First-principles data

Within HSE06, Co₂AgSn₄ (R3̄m) is found to have a density of states within about 0.2 eV of the Fermi level of 0.390 states/eV per atom.
CdPtSn₂O₆ (Cmmm) was studied in r2SCAN, where its density of states within about 0.2 eV of the Fermi level equals 0.061 states/eV per atom.
LaZnSn₂Si (I4mm) was studied in r2SCAN, where its density of states within about 0.2 eV of the Fermi level equals 0.341 states/eV per atom, its Drude plasma energy (mean over directions) equals 5.691 eV, its Drude plasma energy (in the basal plane) equals 6.795 eV, its Drude plasma energy (along c) equals 2.197 eV, its resistivity times mean free path, ρλ (mean over directions) equals 14.66 10⁻¹⁶ Ω m² and its resistivity times mean free path, ρλ (in the basal plane) equals 10.44 10⁻¹⁶ Ω m².
Within LDA (VWN), InN (P6̄m2) is found to have a density of states within about 0.2 eV of the Fermi level of 0.214 states/eV per atom and a mean Fermi velocity of 3.821 10⁵ m/s.